PET-OMAD-S (machine-learned potential) run on cubic HgLiP (F-43m, no. 216) finished: v_L (polycrystal) = 3.772 km s⁻¹, v_t (polycrystal) = 2.088 km s⁻¹, elastic Debye temperature θ_D = 261.8 K